With r²SCAN, we obtain for KNa2PS4 [I-42m] a formation energy per atom of -1.09 eV atom⁻¹.
Calculations on K2MoS4 [Pnma] with r2SCAN+rVV10 yield a modulus of elasticity in shear of 11 GPa and a Young's modulus of 27 GPa.
Calculations on GaHf3N2 [P-6m2] with r²SCAN yield a formation energy per atom of -1.39 eV atom⁻¹.
Calculations on Cu2InAlSeS3 [P1] with r²SCAN yield a V/N of 20.5 Å³ per atom.
With HSE06, we obtain for LaMg3(CN2)2F5 [Cm] a calculated minimum vertical gap between the valence and conduction bands of 4.93 eV, a mass per unit volume of 3.50 g/cc and a decomposition energy (negative if stable) of 123 meV per atom.
Calculations on BSe2 [P2_1/c] with HSE06+D3 yield a V/N of 22.7 Å³ per atom.
Calculations on KNaSe3 [Cmc2_1] with r²SCAN yield a first-step mass loss due to Se release of 13.2 %.
Calculations on the (301) surface of α-Hg3S2Cl2 [I213] with r2SCAN+rVV10 yield a surface energy σ of 0.45 J/m2.